Calculated properties

r2SCAN predicts that MnFe9CoPt in I4/mmm (I4/mmm order with 0% unlike pairs) has a calculated density of 9.171 g cm⁻³, an average nearest-neighbor distance of 2.476 Å, an a-axis lattice constant of 5.822 Å and a lattice constant c of 17.34 Å. MGGAC gives MgFe2O4 in Fd-3m (remark: not the ground state) a max. atomic spin moment ms of 4.224 μB. Measurements on MgFe2O4 (Fd-3m) find an ordered moment of 2.48 μB (spinel, for Fe, Fe3+ on octahedral B site, 14 mol% Mg on A sites, neutron diffraction).